DFT results

## ZrNbTi2O8 (C222), +2.4% biaxial strain in the (010) plane
DFT-PBE results
d_max from Zr to its first coordination shell: 2.110 angstrom
lattice strain Δd/d0 of the (010) planes: -3.137 %

## ZrCl4 (P2/c, #13), -2.4% (001) biaxial strain
PBE+D3(BJ) results
d_max from Zr to its first coordination shell: 2.669 angstrom
lattice strain Δd/d0 of the (001) planes: 1.681 %

## Cr2HfZrN4 (Cmmm, #65)
DFT-PBE results
d_max from Zr to its first coordination shell: 2.233 angstrom

## Zr3NbTi4Si8 (Pmm2), +0.8% biaxial strain in the (001) plane
DFT-PBE results
d_max from Zr to its first coordination shell: 3.100 angstrom
lattice strain Δd/d0 of the (001) planes: -1.026 %

## Hf5ZrN6 (C2/m), -1% biaxial strain in the (001) plane
DFT-PBEsol results
d_max from Zr to its first coordination shell: 2.279 angstrom
lattice strain Δd/d0 of the (001) planes: 0.861 %

## ordered Zr0.75Ti0.25N (Pmmm, #47), -0.8% (010) biaxial strain
DFT-PBE results
d_max from Zr to its first coordination shell: 2.292 angstrom
lattice strain Δd/d0 of the (010) planes: 0.370 %

## HfZr2TiSi4 (Pm, #6), +2.4% (100) biaxial strain
DFT-PBEsol results
d_max from Zr to its first coordination shell: 2.937 angstrom
lattice strain Δd/d0 of the (100) planes: -1.224 %

## Ba3ZrTi2O9 (Amm2), -2% uniaxial strain along [100]
DFT-PBE results
d_max from Zr to its first coordination shell: 2.267 angstrom
mean lateral strain ε_lat: 0.959 %

## Al2ZrO5 (Cmcm, #63)
DFT-r2SCAN results
d_max from Zr to its first coordination shell: 2.275 angstrom

## ordered Hf0.25Zr0.75O2 (Pmm2, #25), +3% (001) biaxial strain
DFT-PBE results
d_max from Zr to its first coordination shell: 2.112 angstrom
lattice strain Δd/d0 of the (001) planes: -1.032 %

## Zr3S4 (Cmmm), -1.5% biaxial strain in the (100) plane
DFT-PBE results
d_max from Zr to its first coordination shell: 2.660 angstrom
lattice strain Δd/d0 of the (100) planes: 1.503 %

## HfZrTiN3 (Imm2), -2% biaxial strain in the (001) plane
DFT-PBE results
d_max from Zr to its first coordination shell: 2.311 angstrom
lattice strain Δd/d0 of the (001) planes: 1.512 %